Computed values

Q: What does r2SCAN+U give for monoclinic Ti2Cr2La2CaO12 (C2, #5)?
A: The C46 is -5.0 GPa.

Task: estimate the r2SCAN meta-GGA result for orthorhombic Ir4FeY2B4 (Fmmm, #69).
Answer: C11 479 GPa, C12 100 GPa, C13 119 GPa, C22 319 GPa, C23 153 GPa and C33 448 GPa

Q: What does r2SCAN meta-GGA give for LaRh3As (I4mm)?
A: The C11 is 209 GPa, the C12 is 116 GPa, the C13 is 130 GPa, the C33 is 221 GPa, the C44 is 43.6 GPa and the C66 is 64.2 GPa.

Q: What does r2SCAN meta-GGA give for tetragonal Sn3RhY (I4mm, #107) (remark: elastically unstable)?
A: The C11 is 116 GPa, the C12 is 57.3 GPa, the C13 is 62.3 GPa, the C33 is 123 GPa, the C44 is -0.8 GPa and the C66 is 23.2 GPa.

Q: What does r2SCAN meta-GGA give for orthorhombic Ru2Tm3Ge3 (Cmcm, #63)?
A: The C11 is 208 GPa, the C12 is 93.1 GPa, the C13 is 67.7 GPa, the C22 is 179 GPa, the C23 is 66.6 GPa and the C33 is 217 GPa.

Q: What does r2SCAN+U give for monoclinic AuMnF6 (C2/c, #15)?
A: The C11 is 76.4 GPa, the C12 is 22.5 GPa, the C13 is 47.4 GPa, the C22 is 33.4 GPa, the C23 is 29.2 GPa and the C33 is 84.4 GPa.

Task: estimate the r2SCAN+U result for monoclinic CrSO4·3H2O (Cc, #9).
Answer: C11 53.3 GPa, C12 27.3 GPa, C13 31.3 GPa, C22 60.7 GPa, C23 28.6 GPa and C33 106 GPa

Task: estimate the r2SCAN meta-GGA result for rhombohedral Ti3FeS6 (R-3, #148).
Answer: C11 150 GPa, C12 27.9 GPa, C13 34.3 GPa, C33 113 GPa, C44 44.7 GPa and C14 -1.3 GPa

Q: What does r2SCAN+rVV10 give for Y6IrTe5 (C2/m)?
A: The C46 is 9.9 GPa.

Task: estimate the r2SCAN+rVV10 result for monoclinic C2H4BrN3 (P21/c, #14).
Answer: C11 26.1 GPa, C12 17.3 GPa, C13 15.1 GPa, C22 20.1 GPa, C23 10.7 GPa and C33 32.0 GPa

Q: What does r2SCAN meta-GGA give for Li2B6O9F2 (Cc)?
A: The C11 is 68.4 GPa, the C12 is 54.7 GPa, the C13 is 25.7 GPa, the C22 is 78.9 GPa, the C23 is 20.1 GPa and the C33 is 80.8 GPa.

Task: estimate the r2SCAN+rVV10 result for AmS2Cl2 (C2/m).
Answer: C11 30.7 GPa, C12 19.5 GPa, C13 4.7 GPa, C22 38.4 GPa, C23 12.9 GPa and C33 23.9 GPa